{"compound": "orthorhombic RePd₂", "space_group": "Cmcm", "method": "r2SCAN", "ρ [g cm⁻³]": 15.13, "mean nearest-neighbor separation [Å]": 2.670, "lattice parameter along the a axis [Å]": 8.134, "cell length b [Å]": 4.823, "lattice parameter c [Å]": 4.465, "average distance from the Pd site to its 12 nearest neighbors [Å]": 2.748}